| Crystal | Space group | System | Theory | Remark | Result |
|---|---|---|---|---|---|
| Zr2InMg | P4/mmm | using the Zr2InAl cell parameters | WC | - | mean density of states in a window of roughly ±0.2 eV centred on E_F 0.870 states/eV per atom; average electron speed at the Fermi level 3.204 10⁵ m/s |
| AuSi | Immm | - | DFT (PBEsol) | - | mean density of states in a window of roughly ±0.2 eV centred on E_F 0.249 states/eV per atom; average electron speed at the Fermi level 7.476 10⁵ m/s |
| W2GaC | R3m | +2.4% (0001) biaxial strain, out-of-plane dimension fixed | DFT (PBEsol) | - | mean density of states in a window of roughly ±0.2 eV centred on E_F 0.623 states/eV per atom; average electron speed at the Fermi level 4.861 10⁵ m/s; strain energy per atom 19.46 meV/atom; mean in-plane stress σ_∥ (positive = tensile) 9.390 GPa |
| SrPtTe | I4_1md | - | SCAN+rVV10 | - | mean density of states in a window of roughly ±0.2 eV centred on E_F 0.222 states/eV per atom |
| ScMnRhPt | F-43m | - | DFT (LDA) | - | mean density of states in a window of roughly ±0.2 eV centred on E_F 0.477 states/eV per atom; average electron speed at the Fermi level 4.053 10⁵ m/s; spin polarization ratio near the Fermi energy -40.38 %; maximum local spin moment 3.668 μ_B |
| TaRu5 | P-62m | - | LAK | - | mean density of states in a window of roughly ±0.2 eV centred on E_F 1.082 states/eV per atom |
| ThCr2Si2-type SrCo2Si2 | I4/mmm | +0.5% biaxial strain in the (001) plane | DFT (r2SCAN) | - | mean density of states in a window of roughly ±0.2 eV centred on E_F 0.366 states/eV per atom; strain energy per atom 0.568 meV/atom; mean in-plane stress σ_∥ (positive = tensile) 1.067 GPa |
| Zr3Au | P4/mmm | using the Nb3Au cell parameters | DFT (PBEsol) | - | mean density of states in a window of roughly ±0.2 eV centred on E_F 1.102 states/eV per atom; average electron speed at the Fermi level 3.491 10⁵ m/s |
| In4AlN4Sb | R3m | - | LAK | doubtful | mean density of states in a window of roughly ±0.2 eV centred on E_F 0.158 states/eV per atom |
| ZnInCd3 | Cm | - | hybrid DFT (HSE06) | - | mean density of states in a window of roughly ±0.2 eV centred on E_F 0.369 states/eV per atom |
| HfGaAl2 | P4/mmm | - | hybrid DFT (HSE06) | - | mean density of states in a window of roughly ±0.2 eV centred on E_F 0.429 states/eV per atom; shear modulus (VRH average) 52.55 GPa; isotropic Young's modulus in the Voigt–Reuss–Hill (VRH) scheme 135.1 GPa; C11 176.4 GPa; C12 83.35 GPa; C13 67.79 GPa |
| NbPt | Amm2 | -0.5% uniaxial strain parallel to [001] | r2SCAN+SOC | - | mean density of states in a window of roughly ±0.2 eV centred on E_F 0.889 states/eV per atom |
| SnSiGe2 | R3m | +3% (0001) biaxial strain, out-of-plane dimension fixed | DFT (PBEsol) | - | mean density of states in a window of roughly ±0.2 eV centred on E_F 0.064 states/eV per atom; strain energy per atom 19.59 meV/atom; mean in-plane stress σ_∥ (positive = tensile) 4.066 GPa |
| La2Pd2GeAs | P-6m2 | at 2 GPa | HSEsol+SOC | - | mean density of states in a window of roughly ±0.2 eV centred on E_F 0.473 states/eV per atom |
| NiCu3 | Pmmm | - | DFT (PBEsol) | - | mean density of states in a window of roughly ±0.2 eV centred on E_F 0.524 states/eV per atom; average electron speed at the Fermi level 4.735 10⁵ m/s |
| Ca6InGaO2 | Fm-3m | at 2 GPa | r2SCAN+SOC | - | mean density of states in a window of roughly ±0.2 eV centred on E_F 0.659 states/eV per atom |